Calculated properties

formula	symmetry	functional	binding energy E_b of the lowest-energy direct exciton [eV]	optical gap (lowest bright exciton) [eV]	589 nm refractive index with excitonic contributions included
YInF6	Fm-3m	HSE06+BSE	2.400	6.298	1.483